orthorhombic Ti3WCN in Imm2, no. 44, neutral interstitial C (C_i), 30-atom simulation cell; GGA-PBE; density of states within about 0.4 eV of the Fermi energy 0.509 states/eV per atom
HfO2 in P42/nmc, (100) surface, 3.6 Å film; RPBE (remark: doubtful: it includes the strain energy of another functional's geometry); E_surf 0.65 J/m2
monoclinic ZrS2(010) surface in P21/c, no. 14, 6.3 Å thick film; GGA-PBEsol; calculated Eg^dir 1.042 eV
orthorhombic LiAgPdH2 in Cmcm, no. 63; TPSS; density of states within about 0.4 eV of the Fermi energy 0.113 states/eV per atom
Cu(110) surface, 7.6 Å thick film; GGA-PBE; density of states within about 0.2 eV of the Fermi energy 0.329 states/eV per atom
hexagonal TiNbInC(11-20) surface in P-6m2, no. 187, 7.9 Å thick film; GGA-PBE; density of states within about 0.2 eV of the Fermi energy 0.561 states/eV per atom
trigonal InAlAsSb(11-20) surface in P3m1, no. 156, 13.0 Å thick film; GGA-PBE; ionization potential 4.88 eV
face-centered cubic Cd(001) surface, 6.8 Å thick film; GGA-PBE (remark: doubtful); density of states within about 0.2 eV of the Fermi energy 0.398 states/eV per atom
L10 PdAu; GGA-PBEsol (remark: doubtful); density of states within about 0.4 eV of the Fermi energy 0.712 states/eV per atom
trigonal Se in P3121, no. 152, neutral Se vacancy (V_Se), 27-atom cell, chemical potentials of the pure elements; LDA (remark: doubtful: it includes the strain energy of another functional's geometry); energy of formation 1.44 eV
LiCdPtSn in F-43m; r²SCAN; a-axis length 6.545 Å
orthorhombic ZrNBr in Pmmn, no. 59, 2D sheet, 2L; HSE06@PBE; calculated band gap Eg 3.13 eV
trigonal Ga3Al3As3Sb2P in P31m, no. 157; r²SCAN+D3(BJ); conduction-band effective mass 0.27 m_e
monoclinic InGa2Al3P6 in Cm, no. 8; MS2 (remark: doubtful: it includes the strain energy of another functional's geometry); mixing energy relative to GaAlP2 and InAlP2 in the R3m structure -2.112 meV per atom
chalcopyrite CuGaSe2 in I-42d, no. 122; PET-OMat-S (machine-learned potential); formation energy -0.47 eV atom⁻¹ [experimental value: formation enthalpy -316.6 kJ/mol]
orthorhombic Pd2GeSi(100) surface in Pmn21, no. 31, 3.4 Å thick film; GGA-PBE (remark: doubtful: it includes the strain energy of another functional's geometry); E_surf 1.22 J/m2
tetragonal WPt(110) surface in P4/mmm, no. 123, 11.6 Å thick film; r²SCAN; density of states within about 0.2 eV of the Fermi energy 0.830 states/eV per atom
tetragonal K2PtH4(100) surface in I4/mmm, no. 139, 11.3 Å thick film; GGA-PBE; ionization potential 4.65 eV
Al3B5N8 in Cm, O substituting for N (site 4 of 6), 1 in 16; LDA (remark: doubtful: it includes the strain energy of another functional's geometry); ΔE_sub -0.44 eV
monoclinic HfSnGeSiO8 in C2, no. 5; LDA (remark: doubtful: it includes the strain energy of another functional's geometry); mixing energy relative to Sn2GeSiO8 and Hf2GeSiO8 in the C2 structure 19.75 meV per atom
monoclinic CoPtGeSi in P21, no. 4; PET-OMat-S (machine-learned potential); formation energy -0.30 eV atom⁻¹
orthorhombic Ta2NbGe6 in C222, no. 21; SevenNet-0 (machine-learned potential); volume 16.5 Å3/atom
monoclinic AlGa2Nb3N8 in Pm, no. 6; SevenNet-l3i5 (machine-learned potential); aggregate shear-wave velocity VS 2.615 km s⁻¹; Debye temperature derived from elastic moduli 361.4 K
orthorhombic MnFeB2(010) surface in Pmc21, no. 26, 12.1 Å thick film; GGA-PBEsol; vacuum work function 4.92 eV